First-principles data

We ran DFT (r2SCAN) on tetragonal TaRh in P4/mmm, no. 123 and found that its near-Fermi-level density of states (DOS, window half-width ≈ 0.4 eV) is 0.743 states/eV per atom and its Γ-point frequency of the computational cell's topmost phonon branch is 223.9 cm-1. When CdCN2 in R-3m (-0.5% biaxial strain in the (0001) plane) is calculated with rev-vdW-DF2, the strain energy is 0.264 meV/atom and the average in-plane stress (σ_xx + σ_yy)/2 (tensile > 0) is -0.630 GPa. When BaCaCd2Ag2 in P-3m1 is calculated with PET-OMAD-S (machine-learned potential), the compression modulus is 35 GPa. We ran DFT (LDA) on rhombohedral ordered Zn0.5Hg0.5S0.25Te0.75 in R3m, no. 160 (remark: doubtful: it includes the strain energy of another functional's geometry) and found that its formation energy per atom is -0.29 eV/atom. When Ge4Sn2SeTe5 in P3m1 is calculated with DFT-PBEsol, the average volume per atom is 27.0 A^3/atom. When hexagonal Ti2RhPtPb2 in P-6m2, no. 187 (constrained to the Ti2RhPtAl2 lattice) is calculated with DFT (r2SCAN), the lowest zone-center optical phonon frequency (negative if imaginary) is 65.75 cm-1. When trigonal HgZn2S2Te in P3m1, no. 156 is calculated with SG4, the formation energy per atom is -0.38 eV/atom. When 1T-PdSe2 in P-3m1 (+1.5% shear strain between [0001] and [1-100]) is calculated with HISS, the lowest zone-center optical phonon frequency (negative if imaginary) is 161.3 cm-1. We ran DFT (r2SCAN) on orthorhombic SrZn2O3 in Immm, no. 71 and found that its average volume per atom is 12.3 A^3/atom. We ran DFT-PBEsol on tetragonal MgMnNi2C in P4/mmm, no. 123 (remark: not the ground state) and found that its formation energy per atom is -0.11 eV/atom. When MgCdZn2TeS3 in Cm is calculated with DFT (r2SCAN), the avg. distance from S to its 4 NNs is 2.446 Å and the avg. distance from Te to its 4 NNs is 2.674 Å. When cubic MnGa in P213, no. 198 (external pressure of 10 GPa) is calculated with hybrid DFT (HSE06), the average volume per atom is 14.2 A^3/atom.